First-principles data

- AlCdSbS (Pca21): DD-r2SCANH with spin-orbit coupling difference between the lowest direct and fundamental band gaps (E_dir − Eg) in DD-r2SCANH 0.00 eV
- AgSc2Si2 (P4/mbm), neutral vacancy on the Sc sublattice (V_{Sc}): r2SCAN with the RPA's correction scandium vacancy energy E_vac with the random-phase approximation (RPA) correction 3.65 eV
- Pt3NaSi2 (Imm2): r2SCAN bulk modulus B 137 GPa
- orthorhombic Ba2SiO4 (Pnma): HSE06 calculated band-gap energy 6.42 eV